DFT results

formula	system	theory	remark	typical Si–Si NN distance [angstrom]	typical separation between each Si atom and its closest N atom [angstrom]	typical separation between each Si atom and its closest W atom [angstrom]	typical N–N NN distance [angstrom]	typical separation between each N atom and its closest W atom [angstrom]	typical W–W NN distance [angstrom]
amorphous solid W$_{60}$Si$_{15}$N$_{25}$	rapidly cooled from the liquid state	GGA-PBEsol	a learned potential made the glass	2.71	2.85	2.49	2.60	2.01	2.68